Computed values

With MACE-MPA-0 (machine-learned potential), we obtain for Cu<sub>6</sub>S<sub>5</sub>Se [P3m1] a formation energy of -0.18 eV/atom.
With MACE-MPA-0 (machine-learned potential), we obtain for CoIr [C2/m] a formation energy of 0.02 eV/atom.